one O<sub>2</sub> molecule on a suspended h-BN monolayer with an H-passivated 13-atom hole (three rings sharing one B), one H on each of its 9 rim atoms, in its physisorption well / r2SCAN+rVV10 / maximum atomic displacement in the sheet: 0.15 angstrom / total magnetization: 2 Bohr magnetons